{"formula": "monoclinic Mg2ZrO4", "sg": "C2/m", "xc": "GGA-PBEsol", "incompressibility [GPa]": 135}
{"formula": "triclinic KRb2Sn2Cl8", "sg": "P-1", "xc": "MACE-MPA-0 (machine-learned potential)", "incompressibility [GPa]": 7}
{"formula": "NaLi2TeF", "sg": "P4/mmm", "xc": "PET-MAD-S 1.6 (machine-learned potential)", "incompressibility [GPa]": 40}
{"formula": "monoclinic TiZr4In", "sg": "P2/m", "xc": "r²SCAN", "incompressibility [GPa]": 98}
{"formula": "tetragonal Ca2MgInO", "sg": "P4/mmm", "xc": "SevenNet-0 (machine-learned potential)", "remark": "doubtful: it relaxed to a cell whose proportions differ from the given one's by over 8%", "incompressibility [GPa]": 61}
{"formula": "monoclinic Ba3Zn2NiO6", "sg": "C2", "xc": "GGA-PBEsol", "incompressibility [GPa]": 92}
{"formula": "zinc-blende GeC", "sg": "F-43m", "xc": "GGA-PBEsol", "incompressibility [GPa]": 191}
{"formula": "trigonal Ru3Pt2Ni", "sg": "P3m1", "xc": "GGA-PBEsol", "incompressibility [GPa]": 301}
{"formula": "CaRhBi", "sg": "Pnma", "xc": "GGA-PBEsol", "incompressibility [GPa]": 81}
{"formula": "monoclinic MgCdZn4O6", "sg": "C2/m", "xc": "GGA-PBEsol", "incompressibility [GPa]": 163}
{"formula": "orthorhombic Ba2SrO3", "sg": "Immm", "xc": "r²SCAN", "incompressibility [GPa]": 80}
{"formula": "monoclinic TiV6Mn2", "sg": "C2/m", "xc": "GGA-PBEsol", "incompressibility [GPa]": 209}